DFT results

HSE06 gives the Sr2ZnAl3(010) surface (Cm) (9.4 Å thin film) (remark: doubtful: it includes the strain energy of another functional's geometry) a specific surface energy of 0.92 J/m2.
r2SCAN predicts that Ge2C3 (Cm) has an enthalpy of formation of 0.61 eV per atom.
HSE12s predicts that YCd7Se8 (P4/mmm) (far configuration) (remark: doubtful: it includes the strain energy of another functional's geometry) has an E_int of the pair (< 0 for attraction) of 0.812 eV.
r2SCAN predicts that a neutral yttrium-site vacancy in YFeGe2 (R-3m) (calculated in a cell of 32 atoms) (remark: not the ground state; doubtful) has a total magnetization of the cell of 18.02 Bohr magnetons.
mBEEF gives Pt2Si3 (P63/mmc) a density of states within about 0.4 eV of the Fermi energy of 0.277 states/eV per atom.
r2SCAN predicts that the ordered Ba0.5Ca0.5As(11-20) surface (P-6m2) (7.1 Å thin film) (remark: doubtful: the cells may differ in a second way, such as a distortion that only some of them made, so their differences needn't come from the stated change) has a mean nearest-neighbour distance of 2.785 Å and a film thickness (nucleus to nucleus) of 5.258 Å.
WC predicts that the NiCu2Al2(010) surface (Cm) (7.1 Å thin film) has a WF of 4.28 eV.
LDA gives ScPdAuAg (I-4m2) a density of states within about 0.2 eV of the Fermi energy of 0.413 states/eV per atom and an avg. Fermi velocity vF of 4.862 10⁵ m/s.
r2SCAN gives Hf4Ti2Si3Ge (Amm2) an average volume per atom of 17.3 Å³ per atom.
PET-OMat-S+D3(BJ) (machine-learned potential) gives SiSbSe3 (R-3) an average volume per atom of 25.6 Å³ per atom.
vdW-DF-cx gives omega-tungsten diboride a density of states within about 0.4 eV of the Fermi energy of 0.264 states/eV per atom.
HSE06 gives Hf2N2Se (Immm) a calculated band gap Eg of 2.93 eV.
r2SCAN+SOC predicts that silver incorporated on the palladium sublattice in β-PdCu (sublattice concentration 1/16) has a density of states within about 0.4 eV of the Fermi energy of 0.693 states/eV per atom.
PBEsol predicts that a neutral Te-on-Hg antisite (site 2 of 4) in Hg6SeTe5 (P2) (24-atom cell) has a calculated electronic gap between occupied and empty levels of 0.000 eV.
rVV10 predicts that In2Al5GaTe2Se2S4 (Cm) has an enthalpy of formation of -0.64 eV per atom.
r2SCAN predicts that V3CoNi2 (P4/mmm) has an a-axis length of 2.518 Å, a lattice parameter c of 10.91 Å, a D_calc of 7.905 g/cc, a mean nearest-neighbour distance of 2.507 Å and a closest atom–atom distance of 2.495 Å.
PBEsol gives the Ir2CoPt(11-20) surface (R3m) (8.1 Å thin film) a WF of 5.01 eV.
PBEsol+DMFT predicts that arsenic incorporated on the gold sublattice in TiAu2 (I4/mmm) (sublattice concentration 1/18) has a largest lasting magnetic moment of any d shell in the paramagnetic regime of 0.642 Bohr magnetons and a largest instantaneous d-shell moment m_inst of 1.693 Bohr magnetons.
HSE06 gives the Ru5Co(10-10) surface (R32) (8.0 Å thin film) a WF of 4.30 eV.
LDA gives copper incorporated on the tantalum sublattice in double perovskite strontium aluminum tantalate (25% Cu doping) a calculated largest spacing between adjacent energy levels near the Fermi level of 3.410 eV and a calculated electronic gap between occupied and empty levels of 0.025 eV.
r2SCAN predicts that a neutral zirconium-site vacancy in Zr2TaGe2 (P4/mbm) (40-atom supercell, referenced to the pure elements) has an E_form of 4.15 eV.
r2SCAN predicts that a neutral germanium-site vacancy (site 1 of 2) in Mn2FeGe3 (Cmmm) (calculated in a cell of 36 atoms) has an average outward relaxation of the first-neighbor shell around the defect of 0.010 Å and a maximum host-atom displacement of 0.053 Å.
HSE06 gives a neutral gold-site vacancy in Sr2CaAu2 (P4/mbm) (calculated in a cell of 40 atoms) a density of states within about 0.4 eV of the Fermi energy of 0.509 states/eV per atom.
PBEsol predicts that a neutral nickel-site vacancy in TaRhNi4 (F-43m) (24-atom supercell, referenced to the pure elements) has an E_form of 1.65 eV.